Calculated properties

Formula & Symmetry & Case & Theory & Remark & Result & observed \\
\hline
lautite (CuAsS) & Pnma, No. 62 & (011) surface & r2SCAN & - & work function Φ 5.08 eV & - \\
ScHf2Sn & Cmcm, No. 63 & - & r²SCAN+rVV10 & - & volume per atom 23.1 Å^3/atom & - \\
MgAu2Ga(10-12) & P6_3/mmc, No. 194 & - & the study of adsorption in HSE06+D4 (starting from r²SCAN's structures) & on one of two sides that nearly tie & H adsorption energy (HSE06+D4) -0.08 eV; HSE06+D4 adsorption energy difference ΔE_H* − ΔE_CO* 0.50 eV & - \\
Cu3As & Pm-3m & - & r2SCAN & - & theoretical density 8.64 g cm⁻³; energy relative to the most stable decomposition products 47 meV atom⁻¹; density of states at the Fermi level 0.28 per eV per atom & Cu3As (cubic, I-43d): density 8 g/cm³ \\
KLaTe2 & R-3m & - & r2SCAN & - & formation energy per atom -1.77 eV per atom & - \\
Zr2BeAs & P2_1/m, No. 11 & - & RPBE & −2.86 eV and −2.84 eV on other faces & RPBE ΔE_ads(*O) -3.399 eV & - \\
Mn7Fe3 & P21 & - & r2SCAN & - & shear modulus 53 GPa; Young's modulus 130 GPa & - \\
LaScCu4(20-23) & P6/mmm, No. 191 & - & r²SCAN+rVV10 & - & work function Φ 3.41 eV & - \\
Nb2FeB2(201) & P4/mbm, No. 127 & - & r2SCAN & - & ΔE_H* (r2SCAN) -0.93 eV; ΔE_N* (r2SCAN) -1.94 eV; r2SCAN-calculated ΔΔE_ads(H − N) 1.009 eV & - \\
TbMgGa & P-62m & (11-21) surface & r2SCAN & on the TbGa side of (11−21), next to Ga, Mg and Tb & r2SCAN energy of H2 fragments coadsorbed on neighboring sites -1.43 eV & - \\
Sc4ZnS2 & Cmcm, No. 63 & - & r2SCAN & - & theoretical density 3.75 g cm⁻³; energy relative to the most stable decomposition products 9 meV atom⁻¹; cohesive energy 4.68 eV per atom; density of states at the Fermi level 0.73 per eV per atom & - \\
Ba7CdGa32O56 & C2 & - & r2SCAN & - & calculated energy band gap 2.77 eV & - \\